Simulation summary

zincite (zinc monoxide)
functional: r²SCAN
static dielectric constant: 9.1
experimental value: static permittivity = 8.84

KSnSb (P63mc), electrons
functional: r2SCAN + spin-orbit coupling
remark: The undoped crystal's own electrons and holes change the coefficient by 10 μV/K or more up to 10¹⁸ per cm³ at 600 K and up to 10¹⁹ at 900 K, and the second set's often at heavier doping and lower temperature too. Those values hang on the gap, and on giving electrons and holes the same relaxation time. r2SCAN usually makes a gap too narrow. HSE06 gives these bands a gap of 0.64 eV
thermopower S with 1e+18 carriers/cm³ at 900 K: -193 uV/K
thermopower S with 1e+19 carriers/cm³ at 900 K: -389 uV/K
thermopower S with 1e+20 carriers/cm³ at 900 K: -258 uV/K
thermopower S with 1e+21 carriers/cm³ at 900 K: -102 uV/K

InAsS₄ (I4̄, #82)
functional: r2SCAN+rVV10
mass-specific isochoric heat capacity at 298 K: 0.420 kJ/(kg K)

BaGa₂SiS₆ (P1, #1), at 300 kelvin
functional: r²SCAN
frequency below which phonons contribute 50% of κL in 100 nm grains: 40 cm^-1
frequency below which phonons contribute 90% of κL in 100 nm grains: 182 cm^-1

Ag₃TaSe₃S (R3m, #160)
functional: r2SCAN+rVV10
Ag RMS displacement per axis at 298 K: 0.191 Å
Ta RMS displacement per axis at 298 K: 0.115 Å
Se RMS displacement per axis at 298 K: 0.154 Å
S RMS displacement per axis at 298 K: 0.150 Å

scandium molybdenum oxide (Sc₃MoO₆) (R3̄, #148), at 300 kelvin
functional: r2SCAN+U
lattice thermal conductivity (kL): 13 W m⁻¹ K⁻¹
κL (isotopically pure): 13 W m⁻¹ K⁻¹
phonon thermal conductivity κph in grains of size 100 nm: 7.4 W m⁻¹ K⁻¹
phonon thermal diffusivity: 4.8 mm²/s
volumetric heat capacity at constant volume: 2.62 MJ/(m³ K)
anharmonic linewidth/frequency (heat-capacity-weighted, %): 1.2

MnAl2AsO8 (Cmmm)
functional: r2SCAN+U
Mn RMS displacement per axis at 298 K: 0.050 Å
Al RMS displacement per axis at 298 K: 0.058 Å
As RMS displacement per axis at 298 K: 0.049 Å
O RMS displacement per axis at 298 K: 0.062 Å

Mg₃PtO₂(BO₃)₂ (C2/m, #12)
functional: r²SCAN
upper limit of the phonon spectrum: 1549 cm^-1
highest LO phonon frequency at Γ: 1501 cm^-1
average phonon frequency ⟨ω⟩: 512 cm^-1
Debye characteristic temperature from the first moment of the phonon spectrum: 983 K
widest phononic band gap: 169 cm^-1
vibrational zero-point energy: 95.3 meV per atom

rubidium thulium sulfide (RbTmS₂) (R3̄m, #166), at 300 kelvin
functional: r2SCAN+rVV10
frequency below which phonons contribute 50% of κL in 100 nm grains: 66 cm^-1
frequency below which phonons contribute 90% of κL in 100 nm grains: 120 cm^-1

Li3VO4 (Pmn21), at 600 K
functional: r²SCAN
lattice thermal conductivity along the a axis: 7.5 W m⁻¹ K⁻¹
lattice thermal conductivity along the b axis: 5.7 W m⁻¹ K⁻¹
LTC along the c-axis: 8.6 W m⁻¹ K⁻¹

orthorhombic potassium cadmium trifluoride
functional: r²SCAN
average frequency weighted by the K partial VDOS: 121 cm^-1
average frequency weighted by the Cd partial VDOS: 144 cm^-1
average frequency weighted by the F partial VDOS: 227 cm^-1

manganese palladium oxide (MnPd₃O₈) (R3̄m, #166)
functional: r²SCAN
upper limit of the phonon spectrum: 633 cm^-1
highest LO phonon frequency at Γ: 625 cm^-1
average phonon frequency ⟨ω⟩: 423 cm^-1
Debye characteristic temperature from the first moment of the phonon spectrum: 811 K
widest phononic band gap: 24 cm^-1
vibrational zero-point energy: 78.6 meV per atom

magnesium arsenide (MgAs₄) (P4₁2₁2, #92)
functional: HSE06 + spin-orbit coupling
σ/τ at zero doping and T = 900 K: 0.0014 ×10¹⁸ per Ω m s

Ba₃Co(CN)₃ (P6₃/m, #176)
functional: r2SCAN + spin-orbit coupling
remark: The undoped crystal's own electrons and holes change the coefficient by 10 μV/K or more up to 10¹⁸ per cm³ at 600 K and up to 10¹⁹ at 900 K, and the second set's often at heavier doping and lower temperature too. Those values hang on the gap, and on giving electrons and holes the same relaxation time. r2SCAN usually makes a gap too narrow. HSE06 gives these bands a gap of 1.18 eV
σ/τ at zero doping and T = 600 K: 0.0045 ×10¹⁸ per Ω m s
σ/τ at zero doping and T = 900 K: 0.089 ×10¹⁸ per Ω m s

cerium oxytelluride (I4/mmm, #139)
functional: r2SCAN+U and HSE06
static dielectric constant: 30.6

cesium telluride (Cs₂Te₅) (Cmcm, #63)
functional: r2SCAN+rVV10
remark: without LO-TO splitting
highest-frequency Γ mode without LO–TO splitting: 171 cm^-1